compound & space group & case & functional & remark & result \\
\hline
anatase TiO2(101) fluorinated to 5.2 terminal plus 5.2 bridging F per nm² & - & etch step *TiF + *O + HF(g) + H2O(g) → *TiF-F + *O-H + H2O(g), where F is shared with Ti (HF splitting its H-F bond over TiF and O, with H2O as the proton's relay), at a site with one Ti that starts bonded to O at 1.86, O at 1.93, O at 1.93, O at 1.96, O at 2.00 and F at 1.98 Å, 1.16 nm² cell & HSE06-D3(BJ)//r²SCAN+rVV10 & not checked against measurements; a barrierless path may exist; a higher saddle may lie on the way; the product is barely a minimum; the saddle covers only a later part of the step; the saddle covers only part of the step & transition-state energy relative to the adsorbed products 0.01 eV \\
atomic Cl on the Ni-terminated δ-Ni2Si(100) surface & - & cell convention b < a < c, Cl, 1.9 nm⁻², minimum-energy site & BEEF-vdW on rescaled rev-vdW-DF2 geometries & the same calculation in rev-vdW-DF2 missed its lab check on pure metals; the clean slab may be magnetic & E_ads (Cl, ref. HCl − ½ H2 gas), negative if exothermic -1.11 eV \\
amorphous gallium zinc oxide with an atomic Ga:Zn ratio of 5:1 & - & Ga atom (bonded to 5 O; 3.70 Å from the defect) at an O vacancy holding one H (charge -1; as H on metal; the missing O was bonded to 2 Ga and 1 Zn; nearest metals Ga at 1.6 Å, Ga at 1.6 Å, Zn at 2.3 Å, Ga at 2.9 Å and Ga at 3.1 Å) & DFT-r2SCAN & not checked against measurements; a learned potential made the glass; metals trap two of the electrons; without the cell's charged background, about 0.2 eV higher per unit of positive charge; with the core hole its sign may differ & initial-state Ga 1s core-level binding energy shift relative to the Ga average in the defect-free film -0.27 eV; initial-state Ga 1s core-level binding energy shift relative to the same atom in the defect-free structure -0.15 eV \\
PdSi (palladium monosilicide) & Pnma, orthorhombic & structure type MnP, b < a < c, shear plane (010), shear direction [100], all other σ_ij = 0 & DFT-PBEsol & the same calculation in r2SCAN missed its lab check & theoretical strength in shear τ_th (first local maximum of the Cauchy stress) 9.95 GPa \\
CHCHCCHCCH/Ir(100) & - & - & RPBE//rev-vdW-DF2 & the same calculation in rev-vdW-DF2 missed its lab check & formation energy w.r.t. CH4(g) + H2(g) 6.68 eV \\
am-InGaZnO4 & - & Zn atom (bonded to 4 O; 2.73 Å from the defect) at an O vacancy holding one H (charge -1; as H on metal; the missing O was bonded to 3 In and 1 Zn; nearest metals In at 1.7 Å, Zn at 1.7 Å, In at 2.1 Å, In at 2.5 Å and Ga at 3.6 Å) & LAK on r²SCAN geometries & such values missed their lab check; a learned potential made the glass; it may ionize in a larger cell; metals trap two of the electrons, and in HSE06 such forms are almost never as stable as charge +1 & C_Q (e²qQ/h) of ⁶⁷Zn 18.6 MHz \\
c-boron arsenide & - & defect pair of a boron vacancy and a carbon substitutional on arsenic, charge -1, C3v symmetry, local vibrational mode: the 3rd highest of 5, mostly of atoms other than the defect's C, in a phonon gap & RPBE at r²SCAN's lattice & its lab check passed, but had no case like this; the ground state's spin is unsure; another spin is lower in r2SCAN & vibrational wavenumber in the harmonic approximation using a cell with 64 sites and a single k point 544 cm-1 \\
reactant complex of the gas-phase protolysis Co(tmeda)Cl2 + CH3CH(CH3)OH → Co(CH3CH(CH3)O)(tmeda)Cl + HCl & - & quartet; tmeda: tetramethylethylenediamine & ωB97X-D3(BJ) & - & interatomic distance R(Co-Cl) for the bond cleaved during the reaction 2.29 angstrom; cobalt-chlorine bond order from Mayer analysis for the bond that the reaction breaks 0.74; interatomic distance R(H-O) for the bond cleaved during the reaction 0.97 angstrom; hydrogen-oxygen bond order from Mayer analysis for the bond that the reaction breaks 0.91; Co–O distance (bond formed in the reaction) 2.31 angstrom; Co-O MBO (bond formed on reaction) 0.21 \\
gaseous Mg(OH)(hfac) & - & name: (hexafluoroacetylacetonato)(hydroxo)magnesium & B2GP-PLYP-D3(BJ)//ωB97X-D3(BJ) & not checked against measurements & vertical ionization potential 10.43 eV; IE_ad 9.94 eV; EA (vertical) 1.32 eV; adiabatic electron affinity 1.89 eV; anion vertical detachment energy 2.32 eV \\
sapphire (alumina) & - & defect pair of an oxygen vacancy and an yttrium substitutional on aluminum, charge +1, spin 1/2, about C1 symmetry, nucleus: Al with 5 O at 1.75 to 1.97 Å, 3.83 Å from the atom with the most spin & PBEsol on HSE06 geometries & the isotropic part lacks core polarization & isotropic hyperfine parameter a for ²⁷Al 32.9 MHz; ²⁷Al anisotropic hyperfine constant b (A∥ = a + 2b) 5.21 MHz \\
reaction SiHCl3* → SiHCl2* + Cl* on Si-terminated tetragonal MoSi2(112) precovered with 3.6 (Cp) per nm² & - & cell cross-section 1.65 nm^2 & optB88-vdW//rev-vdW-DF2 & the same calculation in rev-vdW-DF2 missed its lab check on clean surfaces' barriers; the barrier may be too high, as the path starts above the reactants' lowest state; the layer rearranges into a higher form than its reference, and a lower one may exist; the search may have missed a lower arrangement of the layer; DFT didn't follow the whole path & forward activation barrier from the adsorbed reactant 1.77 eV; E_TS − E(gas-phase reactant) 1.28 eV \\
the aqueous cleavage of the Si-O bond of Si(CH3)2(OH)-OSi(OH)3 (a cluster model of a low-k organosilicate) by HF2⁻ & - & 3 further explicit waters, etchant at 1 mol/L, associative path & ωB97M-V/C-PCM//B3LYP-D4 & this method missed its lab check & Gibbs free energy of the reactant complex relative to the separated reactants at 25 °C -2.9 kJ/mol; ΔG‡(TS1) vs. separated reactants (Si–F formation, 25 °C) 60.9 kJ/mol; free energy ΔG of the reaction intermediate referenced to infinitely separated reactants (adduct, 25 °C) 48.6 kJ/mol; Gibbs free energy of the product complex relative to the separated reactants at 25 °C 7.3 kJ/mol \\
HfO2 & Pca21 & Mg on Hf's site next to Sc on Hf's site, charge 0, spin 1/2, about C1 symmetry, nucleus: O with 3 Hf at 2.05 to 2.26 Å, 2.48 Å from the atom with the most spin & r²SCAN on HSE06 geometries & a lower, rearranged state exists; the electron may be partly the host's own & integrated spin magnetization in the atom's Voronoi volume 0.157 electrons \\
amorphous gallium zinc oxide with an atomic Ga:Zn ratio of 2:1 & - & O atom (neighbours Ga at 1.85 Å (which has 5 O), Ga at 1.86 Å (5 O), Zn at 1.87 Å (4 O)), defect-free, melt-quenched sample 2, broadened by 1 eV, energy scale aligned to the experimental peak of ZnO & LAK with a full core hole on r²SCAN geometries & not checked against measurements; a learned potential made the glass & peak absorption cross section at the oxygen K edge (1st peak out of 3) 1.19 Mb; O K-edge XAS intensity at the top of peak 2 of 3 (as a cross section) 0.63 Mb; absolute height of the 3rd of 3 oxygen K-edge absorption peaks 0.41 Mb \\
sinoite (disilicon dinitride oxide) & - & hafnium at an interstitial site, lowest-energy state along the hop path & DFT-PBEsol & not checked against measurements & relaxation volume ΔV_rel of the +2 charge state, Fermi energy at the valence band edge -0.1 Å³; relaxation volume at charge +2, Fermi level at the bottom of the conduction band 20.7 Å³ \\
initially bare NbN (100) (10.3 nm⁻² N → O) & - & reaction N(surface) + H2O(g) + 1/2 H2(g) → O(surface) + NH3(g), 0.78 nm^2 surface supercell & r²SCAN+rVV10 & not checked against measurements; a rebuilt layer, which a real surface needn't reach & average ΔE of reaction over the coverage range from zero to the present coverage -0.48 eV; incremental reaction energy, averaged from 7.7 per nm² up to this coverage -0.53 eV \\
Si3Ge (P-4m2) with Bi on 3.12% of the Ge sites (3.8×10²⁰ cm⁻³) & - & ordered alloy, periodic array of neutral dopants, at the undoped r2SCAN lattice, no spin-orbit coupling & TASK on r²SCAN geometries & the same calculation in HSE06 missed its lab check; the Fermi level is uncertain; the sampled k-points may miss some valleys & E_F − E_V 0.984 eV \\
O_i near the a-HfO2/a-In2O3 interface & - & 0.3 Å deep in the a-HfO2 layer measured from interface 2, with bonds to 1 Hf and 2 O when charged +2, and to 3 Hf when charged -2 & TASK & one site in one model; not converged with the cell's size; its depth differs with its charge; the same calculation in HSE06 missed its lab check & disproportionation energy U_eff for 2 D^q → D^(q+1) + D^(q−1), q = 0 1.47 eV \\
F at an O vacancy near the interface of SiO2 with the polar faces of 4H-SiC & - & a-SiO2, 0.7 Å from interface 2 with the C-terminated (000-1) face of 4H-SiC & DFT-r2SCAN & one site in one model; its depth differs with its charge; not checked against measurements & dissociation energy for release of a free F atom, defect charge q = 0 in both initial and final states 4.94 eV; dissociation energy for release of a free F atom, defect charge q = -1 in both initial and final states 6.93 eV; binding energy with respect to free atomic fluorine (positive when bound) for E_F at the valence band edge of 4H-SiC 4.94 eV; BE w.r.t. free F atom (positive = bound, midgap E_F in 4H-SiC) 4.94 eV; binding energy relative to an isolated F atom with the Fermi level at the conduction band minimum of 4H-SiC (positive = bound) 6.15 eV \\
rock salt AlN with Be on 12.5% of the cation sites and Hf on 12.5% of the cation sites & - & stress-free, one quasi-random Al36Be6Hf6N48 cell & HSE06 on r²SCAN+rVV10 geometries & not checked against measurements & ΔE_v relative to wurtzite (anion alignment) 0.23 eV; conduction band edge position relative to the wurtzite conduction band edge, aligned at the anions 0.01 eV \\
wurtzite gallium nitride & P63mc, hexagonal & defect pair of a manganese substitutional on gallium and a calcium substitutional on gallium, charge 0, spin 3/2, about Cs symmetry, nucleus: Ga with 4 N at 1.94 to 2.03 Å, 3.15 Å from the atom with the most spin & r²SCAN on HSE06 geometries & the isotropic part lacks core polarization; in a test radical the isotropic part was over 25% off the all-electron value & isotropic hf interaction constant a of ⁶⁹Ga 18.7 MHz; ⁶⁹Ga anisotropic hyperfine parameter b (A∥ = a + 2b) 1.01 MHz \\
CH3CHI adsorbed on Ru(0001) precovered with 11.8 F per nm² & - & 1.02 nm² cell & rev-vdW-DF2 & - & total net Bader charge summed over the adsorbate atoms 0.39 e; change in surface work function after adsorption -1.05 eV; highest harmonic wavenumber of the adsorbate 3051 cm-1 \\
3C-silicon carbide & - & defect pair of a carbon vacancy and a boron substitutional on carbon, 3C polytype, charge 0, spin 1/2, about Cs symmetry, nucleus: C with 4 Si at 1.87 to 1.88 Å, 1.87 Å from the atom with the most spin, mean of 2 alike & DFT-HSE06 & - & ¹³C Fermi contact term a 18.8 MHz; dipolar part of the ¹³C hyperfine interaction, (A∥ − A_iso)/2 3.46 MHz; integrated spin magnetization in the atom's Voronoi volume 0.035 electrons; s contribution to the site's PAW-sphere spin magnetisation 0.003 electrons; PAW-sphere p spin population of the atom 0.017 electrons \\
gas-phase ion-pair formation e⁻ + Hf(NMe2)3(OSiH3) → Hf(NMe2)2(OSiH3)⁺ + NMe2⁻ + e⁻ & - & - & B2GP-PLYP-D3(BJ)//ωB97X-D3(BJ) & not checked against measurements & thermochemical threshold at 0 K 9.32 eV \\